r2SCAN+U predicts that RbCa2CeCl8 in P2/m has a magnetic moment per atom of 0.1 μ_B/atom.